DFT results

a single Mn adatom on monolayer 1T-ZrS2 was studied in r²SCAN+rVV10 (remark: may depend on the cell and k-mesh), where its shortest adatom–S bond length at the saddle point of the hop with the lowest activation energy equals 2.24 Å, its adatom z coordinate at the saddle point of the easiest hop, with the clean surface's topmost atom at z = 0 equals 1.06 Å, its net Bader charge at the saddle point of the lowest-energy hopping path equals 0.99 e and its unsigned Hirshfeld spin moment of the adatom in the transition state for the easiest hop equals 4.20 μ_B. Mo single adatom on one-layer WS2, 1.5% biaxial stretch was studied in r²SCAN+rVV10 (remark: the adatom is metastable, as it's lower once it enters or rearranges the surface; functionals disagree on its spin), where its shortest distance to an S atom at the most stable adsorption site equals 2.64 Å, its h_ad at the global-minimum site (zero at the clean surface's outermost atom) equals 1.88 Å, its Bader charge at the most stable site equals 0.50 e and its abs(m_s) of the adatom from Hirshfeld partitioning, lowest-energy adsorption site equals 4.77 μ_B. an isolated W atom on Cu(100) precovered with 1/4 monolayer of S was studied in r²SCAN+rVV10 (remark: the added element's arrangement is assumed), where its shortest adatom–S bond length at the saddle point of the hop with the lowest activation energy equals 2.16 Å, its adatom z coordinate at the saddle point of the easiest hop, with the clean surface's topmost atom at z = 0 equals 0.39 Å, its net Bader charge at the saddle point of the lowest-energy hopping path equals 0.75 e and its unsigned Hirshfeld spin moment of the adatom in the transition state for the easiest hop equals 1.95 μ_B.